Computed values

When NbTaHfC3 (P3m1) is calculated with r2SCAN+SOC, the density of states within about 0.4 eV of the Fermi energy is 0.388 states/eV per atom.
We ran r²SCAN on Pb2Ti6O (P-3m1) and found that its density of states within about 0.4 eV of the Fermi energy is 0.941 states/eV per atom.
We ran TASK on Lu substituting for Cd in monteponite (cadmium monoxide) (1 of 16 replaced) and found that its density of states within about 0.4 eV of the Fermi energy is 0.037 states/eV per atom.
When Cu6Pt5Ni3Co2 (P1) is calculated with r²SCAN, the density of states within about 0.4 eV of the Fermi energy is 0.685 states/eV per atom, the spin polarization around the Fermi energy is -46.57 %, the highest spin magnetic moment among all atomic sites is 2.077 μB and the mixing energy relative to CoNi4Cu3 and CoPt4Cu3 in the Cm structure is -29.99 meV per atom.
We ran HSE on Ca substituting for Mg in MgSc2CSn (P2/m) (1 of 6 replaced) and found that its density of states within about 0.4 eV of the Fermi energy is 0.092 states/eV per atom.
When InNi8Sc3 (P3m1) is calculated with r2SCAN+rVV10, the density of states within about 0.4 eV of the Fermi energy is 0.797 states/eV per atom.
We ran HSE on a neutral C self-interstitial in Ti4GeC2P (P-6m2) (32-atom supercell) and found that its density of states within about 0.4 eV of the Fermi energy is 0.277 states/eV per atom.
We ran HSE on a neutral Rh vacancy in AlRh2Ti (I4/mmm) (32-atom supercell) and found that its density of states within about 0.4 eV of the Fermi energy is 0.239 states/eV per atom.
When SrAg8Ga4 (P-1) is calculated with LDA, the density of states within about 0.4 eV of the Fermi energy is 0.312 states/eV per atom.
We ran HSE12 on Pb substituting for Bi in BiAgYb (P63mc) (1 of 12 replaced) (remark: doubtful) and found that its density of states within about 0.4 eV of the Fermi energy is 0.094 states/eV per atom.
We ran r²SCAN on a neutral Ir-on-Ru antisite defect in Ir6RuV (P4/mmm) (32-atom supercell) and found that its density of states within about 0.4 eV of the Fermi energy is 0.861 states/eV per atom.
We ran r2SCAN+rVV10 on Ta2Pt9Ni (P4/mmm) and found that its density of states within about 0.4 eV of the Fermi energy is 0.496 states/eV per atom, its spin polarization around the Fermi energy is -30.71 % and its highest spin magnetic moment among all atomic sites is 1.094 μB.
When In3Ni2 (P-3m1) is calculated with r2SCAN-L, the density of states within about 0.4 eV of the Fermi energy is 0.348 states/eV per atom.
We ran HSE on La substituting for Ca (next to 8 Ag) in GaAg2Ca3 (P4/mmm) (La doping level: 16.7%) and found that its density of states within about 0.4 eV of the Fermi energy is 0.544 states/eV per atom.
We ran BEEF-vdW on Sc2Ti2Sn2O (I4/mmm) and found that its density of states within about 0.4 eV of the Fermi energy is 0.877 states/eV per atom.
When a neutral Al vacancy in NiAs-type aluminum monophosphide (72-atom supercell) is calculated with WC, the density of states within about 0.4 eV of the Fermi energy is 0.276 states/eV per atom.
When substitutional Ru in face-centered cubic elemental rhodium (1 of 27 replaced) is calculated with MVS, the density of states within about 0.4 eV of the Fermi energy is 1.421 states/eV per atom.
We ran r2SCAN+rVV10 on Ca2Pd (P31m) and found that its density of states within about 0.4 eV of the Fermi energy is 0.454 states/eV per atom.
We ran GGA-PBEsol on a neutral Au-on-La antisite defect in Ga4AuRh3La2 (P-4m2) (30-atom supercell) and found that its density of states within about 0.4 eV of the Fermi energy is 0.596 states/eV per atom.
We ran GGA-PBEsol on a neutral Ir-on-Pu antisite defect in Ir2Pu (Fd-3m) (24-atom supercell) (remark: doubtful) and found that its density of states within about 0.4 eV of the Fermi energy is 2.001 states/eV per atom, its spin polarization around the Fermi energy is 67.13 % and its total magnetization of the cell is 30.89 μB.
We ran rVV10 on Ca substituting for Np in Sn3Np (P4/mmm) (1 of 8 replaced) and found that its density of states within about 0.4 eV of the Fermi energy is 1.308 states/eV per atom, its spin polarization around the Fermi energy is 8.42 %, its total magnetization of the cell is 3.847 μB and its highest spin magnetic moment among all atomic sites is 3.859 μB.
When La3Ag2Al7 (R-3m) is calculated with rMS-RPBEl, the density of states within about 0.4 eV of the Fermi energy is 0.399 states/eV per atom.
We ran r²SCAN on a neutral Nb-on-Co antisite defect in CoNb3 (Pm-3n) (32-atom supercell) and found that its density of states within about 0.4 eV of the Fermi energy is 0.916 states/eV per atom.
When a neutral In vacancy (site 3 of 5) in In7AgBa2 (P-4m2) (30-atom supercell) is calculated with r²SCAN, the density of states within about 0.4 eV of the Fermi energy is 0.376 states/eV per atom.
We ran r2SCAN+SOC on a neutral C interstitial in Hf4TiCN4 (I4/m) (30-atom cell) and found that its density of states within about 0.4 eV of the Fermi energy is 0.314 states/eV per atom.
When a neutral Mg vacancy in MgPt3 (I4/mmm) (32-atom cell) is calculated with GGA-PBEsol, the density of states within about 0.4 eV of the Fermi energy is 0.731 states/eV per atom.
When a neutral Co vacancy in CoIr2Mo (Cmcm) (32-atom supercell) is calculated with GGA-PBEsol, the density of states within about 0.4 eV of the Fermi energy is 0.809 states/eV per atom.
When Re substituting for W in W4Mo5 (I4/mmm) (1 in 12) is calculated with optB88-vdW, the density of states within about 0.4 eV of the Fermi energy is 0.618 states/eV per atom.
When Hf substituting for W in WRh3 (P63/mmc) (1 in 6) is calculated with r²SCAN (remark: doubtful: the average over energy may be far from the value at the Fermi level itself, and can even change the other way), the density of states within about 0.4 eV of the Fermi energy is 0.652 states/eV per atom.
When Sc4C2F (R-3m) is calculated with r²SCAN, the density of states within about 0.4 eV of the Fermi energy is 0.561 states/eV per atom.
When GaCoFeRu (F-43m) is calculated with r²SCAN, the density of states within about 0.4 eV of the Fermi energy is 0.585 states/eV per atom, the spin polarization around the Fermi energy is -22.63 % and the highest spin magnetic moment among all atomic sites is 3.019 μB.
When Si substituting for Al in AlSm3C (Pm-3m) (1 of 8 replaced) is calculated with HISS, the density of states within about 0.4 eV of the Fermi energy is 0.305 states/eV per atom, the spin polarization around the Fermi energy is -0.46 %, the total magnetization of the cell is 122.1 μB and the highest spin magnetic moment among all atomic sites is 4.987 μB.